Calculated properties

Ba3 Mg1 O4 (No. 47) / HSE06 hybrid DFT / formation enthalpy -2.37 eV per atom
Hg3 N4 W1 (No. 121) / r2SCAN meta-GGA / formation enthalpy 0.48 eV per atom
Rh2 Ta1 (No. 63) / optPBE-vdW / formation enthalpy -0.46 eV per atom
Zr2RuVN4 (P3m1) / DFT (PBEsol) / formation enthalpy -0.90 eV per atom
Ga1 Ni1 Sn1 (No. 216) / r2SCAN meta-GGA / formation enthalpy -0.25 eV per atom
Au1 Ba2 Sr1 (No. 123) / r2SCAN meta-GGA / formation enthalpy -0.40 eV per atom
Cl1 F2 Li1 (No. 194) / r2SCAN meta-GGA / formation enthalpy -1.75 eV per atom
O9 Te4 (No. 148) / OFR2 (remark: doubtful: it includes the strain energy of another functional's geometry) / formation enthalpy -0.98 eV per atom
As1 Ca2 Li2 P1 (No. 187) / MACE-MPA-0 (machine-learned potential) / formation enthalpy -1.01 eV per atom
Ge1 O4 Zr1 (No. 119) / DFT-LDA (remark: doubtful: it includes the strain energy of another functional's geometry) / formation enthalpy -2.78 eV per atom
Ag2 As1 Cu1 Se4 (No. 82) / PET-MAD-S 1.6 (machine-learned potential) / formation enthalpy -0.14 eV per atom
In1 K1 Si1 (No. 187) / DFT-LDA (remark: doubtful: it includes the strain energy of another functional's geometry) / formation enthalpy -0.04 eV per atom
Os2 Sn1 Ti1 (No. 225) / DFT (PBEsol) / formation enthalpy -0.25 eV per atom
As2 K1 Mg2 Na1 (No. 99) / PET-OMat-S (machine-learned potential) / formation enthalpy -0.64 eV per atom
AgCu2Al2 (P3m1) / MS2 (remark: doubtful: it includes the strain energy of another functional's geometry) / formation enthalpy -0.13 eV per atom
Ca1 Cu1 Ir1 Si2 (No. 119) / MACE-MPA-0 (machine-learned potential) / formation enthalpy -0.61 eV per atom
Hg4 Mg1 Se5 (No. 119) / DFT (PBEsol) / formation enthalpy -0.40 eV per atom
C2 Si1 Ti2 V1 (No. 156) / DFT-LDA (remark: doubtful: it includes the strain energy of another functional's geometry) / formation enthalpy -0.80 eV per atom
Nb3 Rh1 (No. 123) / vdW-DF3-opt1 / formation enthalpy -0.24 eV per atom
Al2 As2 B1 P1 (No. 71) / r2SCAN+SOC / formation enthalpy 0.24 eV per atom
Se1 Sn4 Te3 (No. 166) / OFR2 (remark: doubtful: it includes the strain energy of another functional's geometry) / formation enthalpy -0.30 eV per atom
Mg2 N1 Sc6 (No. 225) / mBEEF / formation enthalpy -0.46 eV per atom
C4 Si1 Ta1 V2 (No. 156) / mBEEF / formation enthalpy 0.05 eV per atom
Hf1 Ta2 W5 (No. 25) / DFT-LDA (remark: doubtful: it includes the strain energy of another functional's geometry) / formation enthalpy 0.14 eV per atom